Q: What does GGA-PBE give for Li2ClBr [P4/mmm]?
A: The cell parameter a is 3.781 angstrom, the lattice constant c is 5.327 angstrom, the crystal density is 2.818 g cm⁻³, the average nearest-neighbor distance is 2.664 angstrom and the minimum atomic pair distance r_min is 2.664 angstrom.

Task: estimate the HSE06@PBE result for an isolated sheet of HfSSe [C2/m] (3-layer stack).
Answer: computed band gap 1.3 eV